DFT results

Formula & Space group & Case & Theory & Result & observed \\
\hline
tetragonal CrNaO$_4$Rb & I$\bar{4}$ & - & DFT-r2SCAN & ΔE$_f$ -2.06 eV/atom & - \\
trigonal CuLi$_5$S$_3$ & P3m1 & - & PBEsol, fully quasi-harmonic & mean linear thermal expansion coefficient at 300 K (full QHA, PBEsol) 27.9 ppm/K & - \\
monoclinic NPU$_2$ & C2/m & - & r2SCAN+rVV10 & site magnetic moment (max.) 1.75 μB; saturation magnetization 0.00 T; magnitude of the spin polarisation P at the Fermi energy 0.0 %; energy change from FM to the most stable non-FM ordering -30.1 meV per magnetic atom & - \\
Rb2Li4Ba3H11 & I4/mmm & - & DFT-PBE & calculated band gap 0.00 eV & - \\
monoclinic PbS$_2$Sn & Cm & - & r2SCAN+rVV10 & ΔE$_f$ -0.59 eV/atom & - \\
orthorhombic As$_3$NbRh$_3$Ti$_2$ & Imm2 & - & DFT-r2SCAN & volume 17.1 A^3/atom & - \\
orthorhombic La$_2$O$_2$Sb & Ibam & - & DFT-PBE & volume 23.8 A^3/atom & - \\
orthorhombic LiInS$_2$ (lithium indium disulfide) & Pna2$_1$ & - & DFT-r2SCAN & mass per unit volume 3.37 g/cm³; cohesive energy 3.61 eV/atom & density = 3.52 g/cm³ (single crystal, as-grown, yellowish) \\
tetragonal Ba$_2$Fe$_3$O$_8$Y & P4/mmm & - & DFT-r2SCAN & site magnetic moment (max.) 3.71 μB; saturation magnetization 0.00 T; energy change from FM to the most stable non-FM ordering -310 meV per magnetic atom & ordered moment = 3.8 μB (for Fe, 10 K, neutron diffraction) \\
monoclinic Bi$_2$Fe$_2$O$_9$Sr$_3$ & C2/m & - & r2SCAN+U & site magnetic moment (max.) 3.75 μB; saturation magnetization 0.00 T; magnitude of the spin polarisation P at the Fermi energy 0.0 %; energy change from FM to the most stable non-FM ordering -196 meV per magnetic atom & - \\
monoclinic KPdS$_2$ & P2/m & - & r2SCAN+rVV10 & magnetic moment 0.00 μ_B/atom & - \\
orthorhombic BaBr$_5$Tl$_3$ & P2$_1$2$_1$2$_1$ & - & r2SCAN+rVV10 & mass per unit volume 6.31 g/cm³; E$_{compound}$ − E$_{competing}$ phases 10 meV/atom; cohesive energy 3.33 eV/atom & - \\
tetragonal F$_4$PbPd & P4$_2$/mmc & - & DFT-r2SCAN & magnetic moment 0.00 μ_B/atom & - \\
trigonal Ba$_2$F$_2$Se & P$\bar{3}$m1 & - & r2SCANh & volume 26.3 A^3/atom & - \\
tetragonal Mg$_4$MnO$_5$ & I4/m & double counting: following, kelvin: 600 & PBEsol+DMFT at 600 K with no U on the anions, paramagnetic & band gap of the paramagnetic state from DMFT 2.2 eV; largest PM-state long-lived site magnetic moment along one axis calculated with DMFT 4.8 μB; largest DMFT instantaneous on-site magnetic moment (z component) 4.78 μB & - \\
monoclinic Ba$_3$CuIrO$_6$ & C2/c & - & DFT-r2SCAN & mass per unit volume 7.35 g/cm³; E$_{compound}$ − E$_{competing}$ phases 0 meV/atom; cohesive energy 5.16 eV/atom & - \\
spinel MnFe2O4 & Fd-3m & - & r2SCAN+U & magnetic moment 0.71 μ_B/atom & saturation moment per atom = 0.641 μB (spinel, polycrystal, 4.1 K, quenched from 1150 C) \\
tetragonal ordered Rb$_{0.5}$Li$_{0.5}$N$_3$ & I4/mcm & - & DFT-r2SCAN & magnetic moment 0.00 μ_B/atom & - \\
hexagonal CuGeSc & P$\bar{6}$2m & compare: elements & DFT-PBE & volume per atom (PBE) 16.41 A^3/atom; PBE formation energy -0.662 eV/atom & - \\
trigonal CCl$_4$Gd$_3$ & P3m1 & - & r2SCAN+rVV10 & mass per unit volume 5.48 g/cm³; E$_{compound}$ − E$_{competing}$ phases 21 meV/atom; cohesive energy 5.24 eV/atom; total density of states (TDOS) at E$_F$ 0.08 per eV per atom & - \\
Na6Pt3H10 & I4/mmm & - & DFT-HSE06 & calculated min. direct gap 2.38 eV & - \\
monoclinic IrLi$_4$O$_5$ & C2/c & - & DFT-r2SCAN & site magnetic moment (max.) 1.01 μB; saturation magnetization 0.00 T; energy change from FM to the most stable non-FM ordering -107 meV per magnetic atom & - \\
ReMn6Ir6 & Immm & - & DFT-r2SCAN & volume 13.8 A^3/atom & - \\
Ti4Sb3 & I-43d & - & DFT-PBE & mass per unit volume 6.67 g/cm³; E$_{compound}$ − E$_{competing}$ phases 22 meV/atom; cohesive energy 4.64 eV/atom; total density of states (TDOS) at E$_F$ 0.97 per eV per atom & - \\
monoclinic Ni$_5$Ta$_2$ & C2/m & - & DFT-PBE & magnetic moment 0.00 μ_B/atom & - \\
NiBi3 & Pnma & - & DFT-r2SCAN & magnetic moment 0.00 μ_B/atom & - \\
monoclinic Mg$_2$N$_3$Ta & Cc & - & DFT-r2SCAN & mass per unit volume 7.23 g/cm³; cohesive energy 5.60 eV/atom & - \\
hP16-tungsten triboride & P6$_3$/mmc & - & DFT-PBE & bulk modulus B 287 GPa & - \\
tetragonal B$_2$Mo$_2$Os & P4/mbm & - & DFT-PBE & magnetic moment 0.00 μ_B/atom & - \\
tetragonal Al$_2$Ir$_2$Th & P4/nmm & - & DFT-r2SCAN & ΔE$_f$ -1.00 eV/atom & - \\
trigonal F$_9$Lu$_2$Rb$_2$Tl & P$\bar{3}$m1 & - & DFT-HSE06 & volume 20.1 A^3/atom & - \\
tetragonal B$_4$CeOs$_4$ & P4$_2$/n & - & DFT-r2SCAN & ΔE$_f$ -0.47 eV/atom & - \\